Computed values

Co5Se8 (space group F-43m, #216) / HSE06 / calculated band gap: 0.0 eV
CoRh4 (space group R-3m, #166), (10-11) slab, 4.6 Å slab / PBEsol / calculated band gap: 0.0 eV
AlGaAsSb (space group Cm, #8), (010) slab, 5.3 Å slab / HSE03 / calculated band gap: 0.0 eV
Sn2Au4La3 (space group C2/m, #12) / r2SCAN / calculated band gap: 0.0 eV
Ni7Co4Fe (space group P-1, #2), (001) slab, 12.0 Å slab / LDA / calculated band gap: 0.0 eV
PtY5Te4 (space group I4/mmm, #139), (110) slab, 6.0 Å slab / BEEF-vdW / calculated band gap: 0.0 eV
Sn3Pt2MgSr2 (space group Cm, #8), (010) slab, 8.8 Å slab / HSE06 / calculated band gap: 0.0 eV
Mo2Ti3WC6 (space group C2/m, #12), (100) slab, 4.6 Å slab / vdW-DF3-opt2 / calculated band gap: 0.0 eV
Al3BAs4 (space group Cm, #8) / HSE06 / calculated band gap: 1.5 eV
SrScSn (space group P4/nmm), (100) surface, 7.2 Å film / WC / calculated band gap: 0.0 eV
In2Ag3Au4, (001)-oriented slab, ca. 8 Å thick, in the ordered crystal's own setting, outermost Ag sites occupied by Ni / PBEsol / calculated band gap: 0.0 eV
Cs4BeP2 (space group R-3m), (11-20) surface, 12.0 Å film / HLE17 / calculated band gap: 0.9 eV